When gaseous VO(OiPr)3⁻ (doublet, anion of: triisopropoxooxovanadium) is calculated with ωB97X-D3(BJ), the lowest Hirshfeld spin population on one isopropoxo ligand is 0.01 and the highest Hirshfeld spin population on one isopropoxo ligand is 0.05.